First-principles data

Task: estimate the r²SCAN+SOC result for Al$_{2}$MoTi$_{3}$ [#65].
Answer: formation energy -0.42 eV per atom

Q: What does DFT-LDA give for Hf$_{2}$NbS$_{10}$Zr$_{2}$ [#156] (+1% equibiaxial strain in (0001))?
A: The density of states N(E) averaged over approximately E$_{F}$ ± 0.4 eV is 0.220 states/eV per atom.

Q: What does r²SCAN+D4 give for AgCsSe$_{2}$Zn [#67]?
A: The formation energy is -0.86 eV per atom.

Q: What does r²SCAN+SOC give for Lu2Pt2In [P4/mbm] (remark: doubtful)?
A: The density of states N(E) averaged over approximately E$_{F}$ ± 0.2 eV is 0.441 states/eV per atom.